DFT results

Crystal; Case; Functional; Remark; Dopant or impurity segregation energy, bulk Mo substitutional site as zero (negative if trapped) [eV]
Rh at the Σ3 (112)[1-10] symmetric tilt grain boundary of bcc Mo; substituted for the most compressed Mo atom, one solute atom per 0.73 nm² of grain boundary; DFT (r2SCAN); this method missed its lab check; -0.13